Computed values

Compound, Space group, Case, Method, Remark, ¹⁴N isotropic hyperfine coupling constant [MHz], Axial part b of the ¹⁴N hyperfine interaction (A∥ = a_iso + 2b) [MHz]
wurtzite AlN, No. 186, "Tc on the Al site, charge +2, spin 1, about C3v symmetry, nucleus: N with 1 Tc at 1.89 Å and 3 Al at 1.95 to 1.97 Å, 1.89 Å from the atom with the most spin, mean of 3 alike", r2SCAN on HSE06 geometries, in a test radical the isotropic part was over 25% off the all-electron value, 1.21, -1.65